Computed values

HSE06 run on hexagonal lanthanum sesquioxide in P-3m1, #164, yttrium-for-lanthanum substitution, charge -1, spin 1/2, about Cs symmetry, nucleus: La with 7 O at 2.35 to 2.83 Å, 3.83 Å from the atom with the most spin, mean of 2 alike (remark: hardly checked against measurements for such a metal; the defect's images may have set the spin's place; the orbital term is left out, and may be large; the isotropic part lacks core polarization) finished: ¹³⁹La isotropic hyperfine coupling constant = -9.45 MHz, lanthanum-139 axial hyperfine parameter b (with A∥ = a + 2b) = 3.83 MHz